Calculated properties

- ZrSi6 (space group Cmcm): r2SCAN heat of formation -0.14 eV atom⁻¹
- Co4GeSi (space group Pbam): r2SCAN mass per unit volume 8.46 g/cm³, decomposition energy ΔEd (compound minus competing phases) 53 meV per atom, cohesive energy of the solid 4.72 eV atom⁻¹, density of states at the Fermi level 0.52 per eV per atom
- Ti3C (space group P3m1): r2SCAN net magnetization 0.00 μ_B/atom
- Ag2Zn3SiAs4 (space group Pmma): r²SCAN+rVV10 mass per unit volume 6.09 g/cm³, decomposition energy ΔEd (compound minus competing phases) 53 meV per atom, cohesive energy of the solid 2.98 eV atom⁻¹, density of states at the Fermi level 0.13 per eV per atom
- CaZnSn2 (space group R3m): r2SCAN heat of formation -0.40 eV atom⁻¹
- CoAl3O6 (space group R-3): r2SCAN heat of formation -2.79 eV atom⁻¹
- Ti6Mn6Co3Ga2Si (space group P-3m1): r2SCAN heat of formation -0.29 eV atom⁻¹
- Sr2Mn(CO3)F5 (space group P21/c): r²SCAN+U spin-spiral energy gain over the lowest collinear state 0.0 meV per magnetic atom, departure from collinearity between the closest mutually rotated neighbouring moments in the spiral 0.00 degrees, magnitude of the spin-spiral wave vector q 0 ° per nm